amorphous oxide with a metal composition of In:Ga:Zn = 1:4:1, In atom (neighbours O at 2.09, 2.09, 2.12, 2.21 and 2.30 Å; nearest metal Ga at 3.11 Å; 4.92 Å from the defect) at an O vacancy (charge +1; the missing O was bonded to 3 Ga and 1 Zn; nearest metals Ga at 1.7 Å, Ga at 2.0 Å, Ga at 2.4 Å, Zn at 2.6 Å and Ga at 3.6 Å) by DFT-r2SCAN (remark: not checked against measurements; a learned potential made the glass; this method's Ga and In couplings were 30 to 70% too small in two measured radicals; the isotropic part lacks core polarization; this form is never the stable one in HSE06) => isotropic hyperfine parameter a for In-115 143 MHz, smallest-magnitude principal value of the ¹¹⁵In hyperfine tensor 141 MHz, second-strongest principal hyperfine coupling to the indium-115 nucleus 141 MHz, A_max(¹¹⁵In) (hyperfine principal value of largest magnitude) 148 MHz
the reaction RuCl2(CO)3* + H* → RuCl(CO)3* + HCl* on Ru(0001) by RPBE//rev-vdW-DF2 (remark: this method puts whole depositions too far uphill) => energy of reaction with all species adsorbed separately 1.14 eV
amorphous Si3N4 with 4.3 NH2 and 4.3 NH per 100 Å² of surface, reaction [C4H7O]H* + RuO4 → [C4H7O]ORuO2(OH)* at a full inhibitor layer of butanal (bound by butanal → C4H8O*; 0.9 per nm²), A = 1.16 nm², P = 10 Pa by transition-state theory on HSE06-D3(BJ)//r2SCAN+rVV10 (remark: not checked against measurements; its edge-sharing tetrahedra may be unusually reactive; its electronic state is in doubt; one patch of a glass that a learned potential made; the slab has a lower form; with estimated vibrations) => lg(r_net / s⁻¹) per site, competing pathways excluded, T = 150 °C 2.6, lg(r_net / s⁻¹) per site, competing pathways excluded, T = 250 °C 2.4, lg(r_net / s⁻¹) per site, competing pathways excluded, T = 350 °C 2.2
the gas-phase ion-pair formation e⁻ + HfCl3(NH2) → HfCl2(NH2)⁺ + Cl⁻ + e⁻ by ωB97M-V//ωB97X-D3(BJ) (remark: not checked against measurements) => thermochemical onset at 0 K 8.79 eV